DFT results

According to SevenNet-0 (machine-learned potential), rhombohedral SiC3 (R3m) ((0001) biaxial strain, ε = +0.75%) has a volume per atom of 8.2 Å^3/atom. At the RPBE level, monoclinic Mg2CdHgTe4 (Cm) shows a volume per atom of 37.1 Å^3/atom.